First-principles data

HfGe2/Si(110) interface | r2SCAN with HSE06 band edges | Schottky barrier height for electrons 0.44 eV | Schottky barrier height for holes 0.68 eV
tetragonal WSi2(001)/SnSe(010) [Cmcm] stack | r2SCAN+rVV10 | smallest cross-interface atomic separation 2.37 angstrom | interface dipole potential 0.76 eV
Te in place of Ge or Si at the interface of Si0.5Ge0.5 on Si(110), 1.19×10¹⁴ per cm² | DFT-r2SCAN (remark: the alloy is an ordered stand-in) | total energy with the impurity replacing Si in the interior of Si minus that with it at the main interface site 0.02 eV | energy change on moving the impurity from the main interface site to a lattice site in the fifth silicon atomic layer 0.03 eV | ΔE (substituting for Si in Si atomic layer 3, relative to the main interface site) 0.05 eV | E_rel (substitutional, Si atomic layer 2, main interface site = 0) 0.05 eV | E(Si site, 1st atomic layer of Si) − E(main interface site) 0.08 eV | energy difference ΔE for Ge-site substitution in the first Si0.5Ge0.5 atomic layer, measured from the main interface site 0.00 eV
hexagonal Zr(0001)/cubic Li3NbO4(110) stack | r2SCAN+rVV10 (remark: this method failed a lab check: work of separation) | work of separation 1.70 J/m2
tetragonal Sr4P2O(110) on a tetragonal GeO2(110) substrate | r2SCAN+rVV10 with HSE06 band edges | VBO (film relative to the substrate) 3.81 eV | CBO (film relative to the substrate) 1.96 eV
cubic LaS(100)/hexagonal CdSe(10-10) stack | r2SCAN+rVV10 | smallest cross-interface atomic separation 2.99 angstrom | interface dipole potential -2.52 eV
Sc/InAlP2(001) interface | r2SCAN with HSE06 band edges (remark: this method failed a lab check: a barrier's change between two contacts on one III–V crystal; this method failed a lab check: a barrier's change between two nitrides or other such compounds on Si or Ge) | Schottky barrier height for electrons 0.63 eV | Schottky barrier height for holes 1.60 eV
F-43m GaP(110) on Fd-3m Si(110) | DFT-HSE06 | VBO (film relative to the substrate) -0.43 eV; vs experiment: the interface of Si with GaP: valence band offset 0.8 eV (Si's edge is the higher, no intralayer)
Si_Ga at the Pt(110)/β-Ga2O3(100) interface, 2D concentration of 1.89×10¹⁴ atoms per cm² | DFT-r2SCAN (remark: a lone dopant may differ; an idealized interface; this method failed its lab check on Si and Ge) | substitutional impurity energy on the Ga site in bulk β-Ga2O3, relative to the main interface site 0.95 eV | E(Ga site, 6th atomic layer of β-Ga2O3) − E(main interface site) 1.54 eV | substitutional site energy on the Ga site in the fourth atomic layer of β-Ga2O3, relative to the main interface site 0.33 eV | ΔE(X_Ga, layer 2 of β-Ga2O3), referenced to the main interface site 0.00 eV | E(X_Ga, first atomic layer of β-Ga2O3) − E(X, main interface site) 1.07 eV
HfS2 on Mo0.75W0.25Se2 | r2SCAN+rVV10 | binding energy Eb 15.59 meV Å⁻² | interlayer separation 3.442 angstrom | interface dipole energy 0.06 eV
TiCu2Al/4H-SiC(0001) interface | DFT-r2SCAN | interfacial energy γ 1.83 J/m2
orthorhombic Sr2SnS4(100) on a cubic ZnS(110) substrate | r2SCAN+rVV10 with HSE06 band edges | VBO (film relative to the substrate) -0.46 eV | CBO (film relative to the substrate) -0.28 eV